Compound; Space group; Case; Method; Remark; Result
near-interface Fe_Ga plus H in an a-Al2O3/a-InGaZnO4 stack; -; 2.3 Å into the amorphous InGaZnO4 from interface 1; TASK; "one site in one model; one charge is only metastable; the glass itself may hold the carrier; the same calculation in HSE06 missed its lab check"; thermodynamic charge-state transition energy (+1/0) measured from the valence band top of amorphous InGaZnO4 2.70 eV
diamond cubic Si; Fd-3m; Ge on Si's site next to a vacancy of Si, charge -1, spin 3/2, about C3v symmetry, nucleus: Si with 4 Si at 2.36 to 2.37 Å, 3.94 Å from the atom with the most spin, mean of 3 alike; PBEsol on HSE06 geometries; "the ground state is unsure; the isotropic part lacks core polarization"; "Si-29 contact hyperfine constant -7.35 MHz; anisotropic part b of the silicon-29 hyperfine interaction (where A∥ = a + 2b) -1.28 MHz"
a-InGaZnO4 (cooling rate 270 K/ps); -; "Ga atom (bonded to 4 O; 2.96 Å from the defect) at interstitial H (charge -1; as a hydroxyl; nearest metals Ga at 2.5 Å, Ga at 2.6 Å, Zn at 2.6 Å, Ga at 2.8 Å and Zn at 2.9 Å)"; r2SCAN; "such values missed their lab check; a learned potential made the glass; it may ionize in a larger cell; metals trap two of the electrons, and in HSE06 such forms are almost never as stable as charge +1"; "⁷¹Ga quadrupolar coupling constant C_Q 16.7 MHz; EFG asymmetry parameter η 0.56"
reaction Ir(CH2CHCHCH2)(Cp)* + O* → Ir(Cp)* + CH2CHCH(CH2)O* on Ir(111); -; -; optB88-vdW//rev-vdW-DF2; "the same calculation in rev-vdW-DF2 missed its lab check; the path may rise further; only an estimate, as no saddle converged"; barrier height from the separately adsorbed reactants 0.82 eV
adsorbate-free Ru(0001) against model SiOCH (methylated a-SiO2, 2.8 Si-bound CH3 and 1.4 OH per square nanometre); -; "initial uptake of (benzene)(1,3-cyclohexadiene)ruthenium after the inhibitor acetic acid (100 Pa; a layer with a one-molecule gap in each cell wherever it stays, which leaves SiOCH with none), precursor at 10 Pa"; transition-state theory on optB88-vdW//r2SCAN+rVV10 (no better than guessing on published processes); "r2SCAN+rVV10 missed its lab check on sticking probabilities; first steps on ideal surfaces, not a film's selectivity; one patch of a glass that a learned potential made; the limits are for a further step that takes 1 s or no time; the slab may have a lower form; this approach missed its lab check on selectivity; uptake on Ru(0001) is rough; uptake on SiOCH may be too low"; "lower bound on the base-10 logarithm of the uptake rate on Ru(0001) relative to SiOCH at 150 °C -19.4; lower bound on the base-10 logarithm of the uptake rate on Ru(0001) relative to SiOCH at 250 °C -15.5; lower bound on the base-10 logarithm of the uptake rate on Ru(0001) relative to SiOCH at 350 °C -12.8; upper limit of log10(R_Ru(0001)/R_SiOCH) for uptake at 150 °C -16.7; upper limit of log10(R_Ru(0001)/R_SiOCH) for uptake at 250 °C -10.7; upper limit of log10(R_Ru(0001)/R_SiOCH) for uptake at 350 °C -6.7"
single In atom on freestanding h-BN monolayer with a 21.8° tilt grain boundary of pentagon-heptagon (5-7) pairs containing B-B bonds; -; -; rev-vdW-DF2 on r2SCAN+rVV10 geometries; not checked against measurements; "top-to-bottom penetration barrier (E_b) from the as-landed adsorbed state 6.95 eV; crossing barrier from the lower face to the upper face, with the landed adatom as initial state 6.85 eV"
LiNbO3-type lithium metatantalate; -; W interstitial, in the growth that favours it most, with chemical potentials relative to the elements of 0 eV for W; r2SCAN with HSE06 band edges; "a lower state may be missing; not checked against measurements"; "formation energy (charge +1, Fermi level at VBM) 0.41 eV; formation energy (charge 0, Fermi level at VBM) 4.97 eV"
ZrCl4 adsorbed on hydroxylated α-Al2O3(0001) with 15.3 × 10¹⁴ bridging OH per cm²; -; coverage 0.73 per nm², intact; r2SCAN+rVV10; -; "surface distortion energy 1.72 eV; adsorbate distortion energy 3.13 eV; interaction energy of the deformed adsorbate and surface -7.54 eV; nonlocal dispersion contribution to the adsorption energy -0.59 eV; zero-point energy change upon adsorption (ΔZPE) 0.03 eV; maximum adsorbate vibrational wavenumber (harmonic approximation) 325 cm⁻¹"
H2 on θ = 0.5 ML O (threefold hollows, 2×1) on W(110); -; coverage 0.88 per nm², intact; r2SCAN+rVV10; at best metastable, as a reacted form is lower in r2SCAN+rVV10; "Q_Bader(adsorbate), net 0.00 e; change in surface work function due to the adsorbate -0.04 eV"
bond-breaking step that turns adsorbed CH2NH2 into adsorbed CH2NH plus hydrogen adatom on Al/Ir-terminated IrAl(110); -; -; harmonic transition-state theory on rev-vdW-DF2; this method missed its lab check on barriers; "200 °C forward rate constant, log10(k/s⁻¹) 4.8; 300 °C forward rate constant, log10(k/s⁻¹) 6.2; 400 °C forward rate constant, log10(k/s⁻¹) 7.2; base-10 logarithm of the per-site reverse rate constant in s⁻¹ at 300 °C and unit coverages 3.0"
a-InZnO (In:Zn = 1:1); -; "O atom (bonded to 2 In and 1 Zn; 2.01 Å from the defect) at an O vacancy (charge +2; the missing O was bonded to 3 In; nearest metals In at 1.9 Å, In at 2.1 Å, In at 2.6 Å, Zn at 2.9 Å and Zn at 3.3 Å)"; HSE06 on r2SCAN geometries; "such values missed their lab check; a learned potential made the glass"; ¹⁷O NMR quadrupolar coupling parameter C_Q 6.53 MHz
SiO2 on the polar faces of 4H-SiC (model 4); -; "C atom (bonded to 1 C at 1.57 Å and 3 Si at 1.92 to 1.95 Å; 1.6 Å from the defect's centre; 1.3 Å into the 4H-SiC from the interface at the Si face (0001) of 4H-SiC) at a C dangling bond (backed by three C, a C on a Si site of the top layer) (charge 0; spin moment 1 μB; 1.1 Å into the 4H-SiC from the interface at the Si face (0001) of 4H-SiC) in a stack"; PBEsol ΔSCF on HSE06 geometries; "atoms' shifts narrowly missed their lab check; one small model of the interface"; "initial-state C 1s CLS vs. the mean line of the defect-free 4H-SiC interior 0.74 eV; final-state (FS) part of the carbon 1s photoemission line shift from the interior average of the 4H-SiC in the absence of the defect 0.09 eV"
clean MgO(100) surface; -; Ti atom (bonded to 4 N, and to O of the surface) of intact adsorbed Ti(NMe2)4, coverage 0.71 per nm²; PBEsol ΔSCF on r2SCAN+rVV10 geometries; "its lab check passed, but had no case like this; its calibration, in a metal, may not carry over; less sure for a transition metal in a compound"; titanium 2p3/2 ionisation energy referred to the adsorbate-free surface's vacuum level after calibration against a single measured line 460.38 eV
β-carborundum; -; Al dopant on a Si site, in its lowest form at each charge; HSE06; not checked against measurements; "ΔE^f (q = -1, E_F = E_v, hydrostatic, ΔV/V_0 = -1.5%) 83 meV; ΔE^f (q = -1, E_F = E_v, hydrostatic, ΔV/V_0 = +1.5%) -83 meV; change in defect formation energy at -2% biaxial strain in the (001) plane, most favorable orientation, charge state -1, Fermi level at the VBM 52 meV; change in defect formation energy at +2% biaxial strain in the (001) plane, most favorable orientation, charge state -1, Fermi level at the VBM -305 meV; strain-induced shift in formation energy for the lowest-energy defect orientation, uniaxial stress along [110], -1% strain, q = -1, E_F = E_VBM -32 meV; strain-induced shift in formation energy for the lowest-energy defect orientation, uniaxial stress along [110], +1% strain, q = -1, E_F = E_VBM -80 meV"
oxidative addition reaction RhCl(CO) + HCl → RhHCl2(CO) in the gas phase; -; -; transition-state theory with Eckart tunneling on ωB97M-V//ωB97X-D3(BJ); "this method missed its lab check on rates; needs a change of spin, so may be far slower; may be far slower at low pressure; a path in another spin may be far faster"; "decadic logarithm of the infinite-pressure rate coefficient in cm³ s⁻¹ molecule⁻¹ for the triplet route at 100 °C -19.3; decadic logarithm of the infinite-pressure rate coefficient in cm³ s⁻¹ molecule⁻¹ for the triplet route at 200 °C -17.6; decadic logarithm of the infinite-pressure rate coefficient in cm³ s⁻¹ molecule⁻¹ for the triplet route at 300 °C -16.5; decadic logarithm of the infinite-pressure rate coefficient in cm³ s⁻¹ molecule⁻¹ for the triplet route at 400 °C -15.7"
the gas-phase reaction MoH2Cp2 + Si(OH)(OSiH3)3 → MoHCp2(OH) + SiH(OSiH3)3; -; "second reactant: a molecular model of a lone silanol; surface modeled: silica"; transition-state theory with Eckart tunneling on r2SCAN-D4//ωB97X-D3(BJ); not checked against measurements; "log10 k at 100 °C (high-pressure limit, k in cm³ molecule⁻¹ s⁻¹) -42.5; log10 k at 200 °C (high-pressure limit, k in cm³ molecule⁻¹ s⁻¹) -37.2; log10 k at 300 °C (high-pressure limit, k in cm³ molecule⁻¹ s⁻¹) -33.7; log10 k at 400 °C (high-pressure limit, k in cm³ molecule⁻¹ s⁻¹) -31.2"
amorphous SiO2 film surface with an areal OH density of 4.1/nm²; -; "reaction O-H* + MoO2Cl2 → O-MoO2Cl* + HCl at a full inhibitor layer of pyridine (bound by pyridine → pyridine*; 2.1 per nm²), 1.45 nm² cell"; r2SCAN+rVV10; "not checked against measurements; one patch of a glass that a learned potential made; the slab has a lower form"; "saddle-point energy relative to the isolated reactants -0.17 eV; reaction barrier from the adsorbed state 0.98 eV; energy change of reaction from isolated reactants to adsorbed products -0.20 eV; energy of the separated products relative to the separated reactants -0.05 eV"
gas-phase ligand-exchange reaction MoO2I2 + SiH2Cl2 → MoO2ClI + SiH2ClI; -; -; CCSD(T)//ωB97X-D3(BJ); not checked against measurements; enthalpy change from reactants to products at 298 K 23.5 kJ/mol
Σ19 (116)[1-10] STGB in fcc Rh; -; -; PBEsol; the same calculation in r2SCAN missed its lab check; grain boundary formation energy 1.530 J/m^2
amorphous In-Ga-Zn oxide (In:Ga:Zn = 1:1:4); -; "Zn atom (neighbours O at 1.97, 2.01, 2.03 and 2.12 Å; nearest metal Zn at 2.90 Å; 2.29 Å from the defect) at an O vacancy (charge +1; the missing O was bonded to 2 In and 2 Zn; nearest metals In at 1.7 Å, Zn at 2.0 Å, Zn at 2.3 Å, Ga at 3.0 Å and In at 3.1 Å)"; LAK on r2SCAN geometries; "not checked against measurements; a learned potential made the glass; the isotropic part lacks core polarization; this form is never the stable one in HSE06"; "A_iso(⁶⁷Zn) 33.0 MHz; ⁶⁷Zn hyperfine tensor eigenvalue closest to zero 29.5 MHz; intermediate-magnitude principal value of the ⁶⁷Zn hyperfine tensor 31.7 MHz; ⁶⁷Zn hyperfine principal value (largest in magnitude) 37.8 MHz"
an isolated pair of neutral Ti and Ba atoms; -; lowest electronic state found, spin-unrestricted; scalar-relativistic MP2; "less sure, as one determinant describes the pair poorly; unlike r2SCAN's"; net unpaired electron count at an internuclear distance of 1.4 Å 2
hydroxylated m-ZrO2(-111) at a bridging OH coverage of 4.5 nm⁻²; -; "surface Zr atom (bonded to 6 O, and to F of the adsorbate; 1.7 Å below the adsorbate-free surface's top heavy atom) beside reacted HF (split into F (on Zr) and H (on O)), coverage 0.75 per nm²"; r2SCAN ΔSCF on r2SCAN+rVV10 geometries; "its lab check passed, but had no case like this; other products may be lower; less sure for a transition metal in a compound"; "ΔBE(Zr 3d5/2) vs. the substrate peak 0.16 eV; initial-state term of ΔE_B(Zr 3d5/2) relative to the substrate line -0.03 eV; final-state contribution to the Zr 3d5/2 core-level shift relative to the substrate peak 0.19 eV"
gaseous ZrF4(thf); -; name: tetrafluoro(tetrahydrofuran)zirconium; r2SCAN-D4//ωB97X-D3(BJ); "not checked against measurements; the ion is at best metastable; a dipole-bound anion wouldn't show in this basis"; adiabatic electron affinity (EA_a) -0.11 eV
first transition state in the aqueous cleavage of the Si-O bond of Si(OH)3-OAl(OH)3⁻ (a cluster model of a silicate of Al) by acid hydrolysis with H3O⁺; -; "3 further explicit waters, etchant at 1 mol/L, associative path; at this point: Si-O forms and H transfer"; B3LYP-D4/C-PCM; -; "d(Si–O) for the bond to the leaving group 1.747 Å; imaginary frequency magnitude 138 cm⁻¹; length of the forming Si–O bond 2.278 Å; entering group–reaction centre–leaving group angle 178 deg"
reaction of adsorbed ScCp2Cl with adsorbed Al(CH3)2 to give adsorbed ScCp2 and adsorbed Al(CH3)2Cl on the Al/Sc-terminated (111) surface of Al3Sc; -; -; r2SCAN+rVV10//rev-vdW-DF2; "the same calculation in rev-vdW-DF2 missed its lab check; the saddle is only one stage's, and another may be higher; DFT didn't follow the whole path"; barrier height from the separately adsorbed reactants 0.52 eV
CO2 on the (10-15) surface of ruthenium precovered with 8.9 oxygen atoms per nm²; -; 1.35 nm² cell; RPBE//rev-vdW-DF2; "the same calculation in rev-vdW-DF2 missed its lab check on clean surfaces; the search may have missed a lower arrangement of the layer; it binds differently on the clean surface"; change in E_ads with respect to the pristine surface (positive = less strongly bound) 0.36 eV
GaN(0001) with 0.75 ML OH and 0.25 ML H2O together capping every top Ga atom; -; -; r2SCAN ΔSCF on r2SCAN+rVV10 geometries; "its lab check passed, but had no case like this; the slab has an unscreened polarization field; the surface is metastable, as it has a lower form; its calibration, in a metal, may not carry over"; Ga 2p3/2 binding energy (interior line, about 6 Å deep, referenced to the vacuum level, calibrated to one measured line) 1122.23 eV
gaseous GaOBr; -; name: bromooxogallium; binary-encounter-Bethe (BEB) theory on Hartree-Fock orbitals with an ωB97M-V threshold; not checked against measurements; "total electron ionization cross section at 12 eV 0.356 Å²; total electron ionization cross section at 15 eV 1.37 Å²; total electron ionization cross section at 20 eV 3.31 Å²; total electron ionization cross section at 30 eV 5.73 Å²; total electron ionization cross section at 50 eV 7.69 Å²; total electron ionization cross section at 70 eV 8.14 Å²"
SiH4/a-Ta2O5 with 4.7 surface OH groups per nm²; -; coverage 0.79 per nm², intact; r2SCAN+rVV10; "one small patch, and a learned potential made the glass; the surface is metastable, as it has a lower form"; "surface distortion energy 0.02 eV; adsorbate distortion energy 0.01 eV; interaction energy of the deformed adsorbate and surface -0.41 eV; nonlocal dispersion contribution to the adsorption energy -0.22 eV; zero-point energy change upon adsorption (ΔZPE) 0.05 eV; maximum adsorbate vibrational wavenumber (harmonic approximation) 2266 cm⁻¹"
amorphous HfO2 film surface with an areal OH density of 6.7/nm²; -; "reaction O-H* + HfI4 → O-HfI3* + HI at a full inhibitor layer of ethanol (bound by EtOH + OH* → C2H5O* + H2O; 5.9 per nm²), less one molecule per cell,, 1.19 nm² cell"; rev-vdW-DF2//r2SCAN+rVV10; "not checked against measurements; a lower path may exist; an unconfirmed saddle; one patch of a glass that a learned potential made"; "saddle-point energy relative to the isolated reactants 0.87 eV; reaction barrier from the adsorbed state 1.55 eV; inhibitor-induced shift in transition-state energy (inhibited minus uninhibited surface, each at its best site) 2.60 eV"
amorphous multicomponent oxide with In, Ga and Zn cations in a mole ratio of 1:1:2; -; "O atom (of a hydroxyl; neighbours Ga at 1.88 Å (which has 4 O), Zn at 2.04 Å (4 O); H at 0.981 Å; 0.98 Å from the defect) at interstitial H (charge +1; as a hydroxyl; nearest metals Ga at 2.3 Å, Zn at 2.4 Å, Ga at 2.7 Å, Zn at 2.9 Å and Ga at 3.6 Å)"; r2SCAN; "not checked against measurements; a learned potential made the glass; without the cell's charged background, about 0.2 eV higher per unit of positive charge; with the core hole its sign may differ"; "O 1s BE shift (initial state only) vs. mean O BE of the defect-free film 0.61 eV; initial-state ΔBE(O 1s) vs. the same atom without the defect 0.83 eV"
aqueous oxidation of the Si-Si bond of SiH-Si under the dimer of a nine-atom cage cut from Si(100) and capped with H (a cluster model of silicon) by HO2⁻; -; 3 further explicit waters, etchant at 1 mol/L, multistep oxidation; ωB97M-V/SMD//B3LYP-D4; this method missed its lab check; "overall free-energy barrier ΔG‡ (25 °C, largest climb from the reactants or any earlier minimum) 45.5 kJ/mol; log10 of the Eyring rate constant per bond (s⁻¹) at 25 °C and 1 M etchant 4.8; log k_2 (Eyring, per bond, k_2 in M⁻¹ s⁻¹, 25 °C, infinite dilution) 4.8"